According to r²SCAN on an unrelaxed geometry taken from a crystal, gaseous Cu(hfac)2(C5H6N2) (C5H6N2 has SMILES Cc1ccncn1) (from the I41/a crystal, 8 f.u. per primitive cell) has an energy of the S = 3/2 state relative to the S = 1/2 state of 250 kJ/mol.